the reaction CH3C(CH)OH* → CH3C(CH)O* + H* on Mo(110) | RPBE//rev-vdW-DF2 (remark: not checked against measurements) | energy of reaction with all species adsorbed separately: -0.94 eV
InGaZnO$_4$ (amorphous, low density, 5.24 g/cm³), O atom (neighbours Ga at 1.90 Å (which has 4 O), Ga at 1.95 Å (4 O), Zn at 2.11 Å (4 O), In at 2.27 Å (6 O)), undefected host, quenched structure no. 6 | r²SCAN ΔSCF (remark: not checked against measurements; a learned potential made the glass) | O 1s XPS binding energy shift vs. the mean over O atoms in the defect-free film: 0.83 eV
(0001) surface of β-Si$_3$N$_4$ with 6.0 OH and 6.0 NH groups per square nanometre, reaction Hacac → acac* + H* (by O-H scission, opening one of the surface's Si-N bonds; Hacac = acetylacetone (enol)), supercell area of 1.50 nm² | r²SCAN+rVV10 (remark: this method missed its lab check on barriers; the slab has a lower form) | activation energy from the adsorbed state: 2.08 eV | ΔE$_{TS}$ (vs. separated reactants): 1.27 eV
subsurface N migration toward the (0001) surface of Ru, 10.5 N/nm² adlayer (6 per cell), initial state: weakest-bound atom at its most stable site up to 2.15 Å deep, final state: at its most stable surface site, others adsorbed throughout | BEEF-vdW + harmonic transition-state theory on rescaled rev-vdW-DF2 geometries and vibrations (remark: not checked against measurements) | log10 k (k in s⁻¹) at 200 °C: 0.1 | log10 k (k in s⁻¹) at 300 °C: 2.4 | log10 k (k in s⁻¹) at 400 °C: 4.0
AlAs, Fe$_{\mathrm{Al}}$ center, charge state -1, 4 unpaired electrons, free-carrier scattering neglected, defect concentration 1 × 10²⁰ cm⁻³ | HSE06 (partly with r²SCAN force constants) + T-matrix and Boltzmann transport (remark: the same calculation in r2SCAN missed its lab check on dopants that give free carriers; the defect's scattering is probably a little low; leaves out scattering by the defect's spin or reorientation) | relative decrease in lattice thermal conductivity κ$_L$ at 300 K: 53 % | 1/κ$_{defective}$ − 1/κ$_{pristine}$ at 300 K: 11 m K/kW
RuAl6 (Cmcm), r2SCAN structure, axes b < a < c | r²SCAN + Boltzmann transport with a constant relaxation time (remark: this method missed its lab check on Hall coefficients for a constant mean free path; a component's sign depends on the scattering that is assumed; so anisotropic that a polycrystal's value can lie far from the mean) | ordinary low-field Hall coefficient R$_H$ for B ∥ a at 295 K (negative for electrons): 0.678 ×10⁻¹⁰ m³/C | ordinary Hall coefficient R$_0$ at 295 K in a weak field parallel to b (negative for electron-like carriers): 8.86 ×10⁻¹⁰ m³/C | low-field ordinary Hall coeff. (295 K, B ∥ c, n-type negative): 20.8 ×10⁻¹⁰ m³/C | orientationally averaged weak-field ordinary Hall coefficient at 295 K: 10.1 ×10⁻¹⁰ m³/C
reaction SbHBr(g) → SbBr(g) + H(g) | PBE0-D3(BJ)//ωB97X-D3(BJ) (remark: not checked against measurements) | bond dissociation energy at 0 K: 2.44 eV
P21/c HfO$_2$ with 6.25% of the cations replaced by Al, charge-balanced by O vacancies at 1.56% site concentration, in-plane lattice fixed to the polar phase's (001) plane at +1% biaxial strain, most stable orientation of this phase, one Hf$_{30}$Al$_2$O$_{63}$ special quasirandom structure | HSE06 on r²SCAN+rVV10 geometries (remark: not checked against measurements) | computed electronic band gap (counting any defect levels): 5.7 eV
amorphous In-Ga-Zn-O (In:Ga:Zn = 2:1:1), O atom (bonded to 2 In, 1 Ga and 1 Zn; to 3 In and 1 Zn without the defect; 2.68 Å from the defect) at an O vacancy holding one H (charge -1; as H on metal; the missing O was bonded to 3 In and 1 Zn; nearest metals Zn at 1.8 Å, In at 2.2 Å, In at 2.7 Å, In at 2.8 Å and In at 3.4 Å) | HSE06 on r²SCAN geometries (remark: such values missed their lab check; a learned potential made the glass; it may ionize in a larger cell; metals trap two of the electrons, and in HSE06 such forms are almost never as stable as charge +1; the sign means little, as η is near 1) | ¹⁷O quadrupole coupling C_Q (eQV_zz/h): 2.10 MHz
B + W system (two neutral atoms in free space), lowest electronic state found, relative to the separated-atom limit | scalar-relativistic Hartree-Fock (remark: not checked against measurements) | interatomic potential at 0.45 Å: 795.8 eV | interatomic potential at 0.5 Å: 580.8 eV | interatomic potential at 0.6 Å: 327.5 eV
amorphous HfO$_2$ surface with OH at an areal density of 6.7 nm⁻², C atom (bonded to 2 N, and to Hf of the surface) of intact adsorbed 1,3-dimethylimidazol-2-ylidene, adsorbed at a surface density of 0.84 × 10¹⁴ per cm² | PBEsol ΔSCF on r²SCAN+rVV10 geometries (remark: its lab check passed, but had no case like this; one small patch, and a learned potential made the glass) | C 1s XPS binding energy referred to the vacuum level of the surface before adsorption and calibrated to a single measured peak: 290.29 eV
HfZrO$_4$ (Pc), Si$_{\mathrm{Hf}}$ center, polar orthorhombic phase, Hf and Zr in alternate (001) planes, charge -1, spin 1/2, about C1 symmetry, nucleus: Zr with 7 O at 2.09 to 2.29 Å, 3.34 Å from the atom with the most spin | HSE06 | quadrupolar coupling constant of ⁹¹Zr: 19.6 MHz | EFG asymmetry (V$_{xx}$ − V$_{yy}$)/V$_{zz}$: 0.28 | ∫(ρ↑ − ρ↓) dV over the atom's Voronoi cell: 0.005 electrons | PAW-sphere s spin population of the atom: 0.001 electrons | d-orbital spin population in the atom's PAW sphere: 0.003 electrons
Al(NMe2)3 adsorbed on bare Ir(111), coverage 0.98 per nm², intact | vdW-DF2 | shortest bond from adsorbate Al to surface Ir: 2.57 Å
Ce-substituted Pca2₁ HfO$_2$, 12.5% of cation sites, (001) film, ε$_{xx}$ = ε$_{yy}$ = +2%, single SQS cell (Hf$_{28}$Ce$_4$O$_{64}$) | r2SCAN (remark: not checked against measurements) | mean static dielectric constant at fixed strain: 27.5 | film k value (static, out-of-plane, fixed strain): 28.8 | ⟨ε$_∞$⟩: 5.00 | static dielectric constant along the long a axis at fixed strain: 22.6 | static dielectric tensor component ε$_{22}$ at constant strain: 31.2 | static dielectric tensor component ε$_{33}$ at fixed strain, with 3 along the polar axis c: 28.8
reaction C2H2* → 2 CH* on Mo/Si-terminated tetragonal MoSi2(110) | harmonic transition-state theory on r²SCAN+rVV10//rev-vdW-DF2 (remark: the same calculation in rev-vdW-DF2 missed its lab check on barriers) | log10 k$_f$(200 °C) in s⁻¹: -3.8 | log10 k$_f$(300 °C) in s⁻¹: -0.8 | log10 k$_f$(400 °C) in s⁻¹: 1.3 | log10 of the reverse rate constant in s⁻¹ at 300 °C, per site at unit coverages: -10.9 | log10 γ at 300 °C, γ = reaction probability per gas-surface collision: 0.0
β-Ga$_2$O$_3$, Mn$_{\mathrm{Ga}}$ center, lowest-energy structure taken separately for each charge | r2SCAN (remark: not checked against measurements) | Ω$_{rel}$ for q = +1 with E$_F$ at the valence-band maximum: -2.9 Å^3 | relaxation volume for q = +1, E$_F$ at the CBM: 4.4 Å^3
gas-phase reaction HfCp2Cl2 + SiH3NHSiH3 → Hf(N(SiH3)2)Cp2Cl + HCl, second reactant: a molecular model of an imide bridge; surface modeled: silicon nitride | transition-state theory with Eckart tunneling on ωB97M-V//ωB97X-D3(BJ) (remark: not checked against measurements) | log₁₀ reaction probability per collision (100 °C, high-pressure limit): -16.6 | log₁₀ reaction probability per collision (200 °C, high-pressure limit): -14.6 | log₁₀ reaction probability per collision (300 °C, high-pressure limit): -13.3 | log₁₀ reaction probability per collision (400 °C, high-pressure limit): -12.3
H-occupied O vacancy in amorphous Ga-Zn oxide with Ga:Zn = 1:1, total charge -1, r(H–Ga)₁ = 1.59 Å, r(H–Ga)₂ = 1.86 Å, r(H···O) = 2.41 Å to the nearest O | r2SCAN (remark: a learned potential made the glass; this method's wavenumbers just missed their lab check) | highest-frequency H vibrational mode (harmonic): 1866 cm^-1 | Bader atomic charge of H: -0.46 e
the reaction Mo(N(CH3)2)3(NH2)* → Mo(N(CH3)2)2(NH2)* + N(CH3)2* on Mo/N-terminated β-Mo2N(001) | rev-vdW-DF2 (remark: the barrier may be too low, as DFT didn't follow the whole path) | stretched Mo-N bond length in the TS geometry (bond breaking): 2.94 Å | ν$_{imag}$ of the transition state (magnitude, slab frozen): 32 cm^-1 | Q$_{ads}$^TS (Bader, net): -1.08 e | zero-point energy correction to the forward activation energy: -0.03 eV
gas-phase dissociative electron attachment e⁻ + WOF4(OMe2) → WF4(OMe2) + O⁻ | PBE0-D3(BJ)//ωB97X-D3(BJ) (remark: not checked against measurements) | 0 K thermochemical limit for the reaction: 5.91 eV
amorphous Ga-Zn oxide (Ga:Zn = 1:5), O atom (bonded to 1 Ga and 2 Zn; 3.48 Å from the defect) at an O vacancy (charge +2; the missing O was bonded to 1 Ga and 2 Zn; nearest metals Zn at 2.0 Å, Ga at 2.0 Å, Zn at 2.5 Å, Zn at 3.2 Å and Ga at 3.2 Å) | LAK on r²SCAN geometries (remark: such values missed their lab check; a learned potential made the glass; the sign means little, as η is near 1) | ¹⁷O quadrupole coupling C_Q (eQV_zz/h): -4.01 MHz
gaseous AlFBr2, name: dibromofluoroaluminium | ωB97M-V//ωB97X-D3(BJ) | Al 3s component of the MO hosting the attached electron after geometry relaxation of the anion: 39 % | Al 3p component of the MO hosting the attached electron after geometry relaxation of the anion: 26 % | Br 4p component of the MO hosting the attached electron after geometry relaxation of the anion: 21 % | fraction of the relaxed anion's excess-electron orbital outside the occupied free-atom shells: 10 % | r$_{rms}$ of the extra electron's orbital in the relaxed anion: 2.1 Å
otherwise H-covered Si(001)-2×1, calculated in a cell of four dimers, reaction Cl* + H* → HCl(g) (recombinative desorption) at the two atoms of one dimer (Si-Cl and Si-H), surface supercell of 1.18 nm² | rev-vdW-DF2//r²SCAN+rVV10 (remark: not checked against measurements) | net reaction energy to the desorbed, separated products: 2.82 eV
w-AlN:In with In at 33.3% of cation sites, (0001) film, ε$_{xx}$ = ε$_{yy}$ = +3%, single SQS cell (Al$_{32}$In$_{16}$N$_{48}$) | r²SCAN+rVV10 | mean Al charge state from Bader partitioning, positive for electron loss: 2.49 e | mean In charge state from Bader partitioning, positive for electron loss: 1.55 e | mean N charge state from Bader partitioning, positive for electron loss: -2.17 e
gaseous TaCl5(NCMe), name: (acetonitrile)pentachlorotantalum | ωB97M-V without VV10//ωB97X-D3(BJ) (remark: not checked against measurements) | rotationally averaged electronic polarisability in the static limit: 22.3 Å^3
the gas-phase dissociation FeBr2⁺ → FeBr + Br⁺ | ωB97M-V//ωB97X-D3(BJ) (remark: not checked against measurements; a ground state's spin is unsure) | ΔE$_{diss}$(0 K): 5.80 eV
w-GaN:Gd with Gd at 8.33% of cation sites, (0001) film, ε$_{xx}$ = ε$_{yy}$ = +1%, single SQS cell (Ga$_{44}$Gd$_4$N$_{48}$) | LDA (remark: not checked against measurements) | a lattice parameter: 3.241 Å | c-axis lattice parameter: 5.147 Å
a-SiO$_2$ slab with 4.1 surface OH per nm², MoCl5 adsorbed on a full inhibitor layer of trimethoxy(propyl)silane (bound by Si(nPr)(OMe)3 + H* → SiC5H13O2* + CH4O; 2.8 per nm²), less one molecule per cell,, supercell area of 1.45 nm² | HSE06-D3(BJ)//r²SCAN+rVV10 (remark: not checked against measurements; one patch of a glass that a learned potential made; the slab has a lower form) | molecular adsorption energy (negative if bound): -1.22 eV
alpha-Al$_2$O$_3$, Ge$_{\mathrm{Al}}$ center, charge -2, spin 1/2, about C3 symmetry, nucleus: Ge with 3 O at 2.05 Å, part of the defect and with the most spin | DD-PBE0 on HSE06 geometries (remark: this charge is never the stable one; the isotropic part lacks core polarization) | isotropic ⁷³Ge hyperfine constant: 42.8 MHz | anisotropic ⁷³Ge hyperfine coupling constant b (A∥ = a + 2b): -44.3 MHz
w-AlN:B with B at 8.33% of cation sites, (0001) film, ε$_{xx}$ = ε$_{yy}$ = +1%, single SQS cell (Al$_{44}$B$_4$N$_{48}$) | r²SCAN+rVV10 (remark: not checked against measurements) | c-axis longitudinal acoustic velocity with piezoelectric stiffening: 11.05 km/s
B2 ScAl (Pm-3m), r2SCAN structure | PBEsol + Boltzmann transport with a constant mean free path (remark: the same calculation in r2SCAN missed its lab check) | Hall carrier density at 295 K from the absolute value of the average Hall coefficient: 7.03 ×10²² cm⁻³ | Hall mobility per nm of mean free path at 295 K: 0.450 cm²/Vs
rhombohedral LaAlO$_3$, nearest-neighbor H$_{\mathrm{i}}$–F$_{\mathrm{O}}$ pair, lowest-energy structure taken separately for each charge | DD-r²SCAN (remark: rough, as the host's stress is far from linear; not checked against measurements) | V$_{rel}$ (q = 0): 8.5 Å^3 | strain derivative of the formation energy in charge state 0 under tensile biaxial strain in the (001) plane: -219 meV/% | lowest slope of formation energy vs. tensile strain among defect orientations, uniaxial stress along [100], charge 0: -237 meV/% | dE_f/dε for uniaxial stress ∥ [100] (ε > 0 in tension, q = 0, max. over orientations): 58 meV/%